Calculations on K2BaPaTe4 (space group P2/m) with r2SCAN+rVV10 yield a maximum integrated spin magnetization within an atomic sphere of 1.06 Bohr magnetons.
Calculations on the Pd-Pt-Bi compound Pd₂PtBi (space group No. 51) with r2SCAN yield a real relative permittivity (n² − k²) at 633 nm of -6.3 and an imaginary permittivity ε″ at 633 nm of 28.